| Crystal | Case | Theory | Remark | Intensity-weighted average harmonic wavenumber [cm^-1] | ν_anh (Morse estimate) [cm^-1] | Harmonic wavenumber after deuteration (H → D) [cm^-1] |
|---|---|---|---|---|---|---|
| α-cristobalite SiO2(101) with 4.9 single silanols per nm² | band of the antisymmetric C-H stretch of CH3 bonded to Al (6 modes per cell) at the reacting site after the step O-SiMe3* + [AlMe2(OiPr)]2 → O-Al2Me3(OiPr)2* + SiMe4 (earlier: SiMe3(NMe2) binds at O-H and loses NMe2 as HNMe2), 1.6 nm² cell | r2SCAN+rVV10 | such values missed their lab check in r2SCAN+rVV10; the product may have lower forms | 3070 | 2941 | 2268 |